We ran DFT-r2SCAN on Ag11CuSn4 (Fmm2) (-1.5% biaxial strain in the (010) plane) and found that its longest distance from Ag to its first shell of neighbours is 3.085 Å and its strain normal to the (010) plane is 1.840 %.
We ran DFT-r2SCAN on Ag5CuSn2 (Pm) (+2.4% biaxial strain in the (001) plane) and found that its longest distance from Ag to its first shell of neighbours is 3.096 Å and its strain normal to the (001) plane is -3.037 %.